DFT results

When indium on a copper site at a coherent twin boundary (CTB) on (111) in copper (space group Fm3̄m) is calculated with r²SCAN (remark: this method missed its lab check), the change in the fault energy per 1% of sites (estimated for a dilute random solution) is -2.3 mJ/m².